First-principles data

PBE run on Al4GeSiS10 in Pmn2_1, orthorhombic, ε_biax = +1.6% in the (001) plane, all other strains zero finished: mean electron mass = 0.30 m_e
LDA run on WSSe in P-6m2, +1% biaxial strain in the (0001) plane finished: mean electron mass = 0.42 m_e
TPSS run on K3Mo2O7I in P63/mmc, on the lattice of K3Mo2O7Br (remark: doubtful) finished: mean electron mass = 4.03 m_e
PBEsol run on CaCdZn2O4 in Amm2, orthorhombic finished: mean electron mass = 0.20 m_e
RPBE run on anti-K2NiF4-type Sr4Sb2O finished: mean electron mass = 0.23 m_e
PBE run on HfZrGe2O8 in I-4, tetragonal, biaxially strained by +2% in the (001) plane finished: mean electron mass = 0.83 m_e
PBEsol run on W2MoS4Se2, two-dimensional structure finished: mean electron mass = 0.44 m_e
r²SCAN run on PbTi2SnO6 in P4/mmm, tetragonal (remark: doubtful) finished: mean electron mass = 0.72 m_e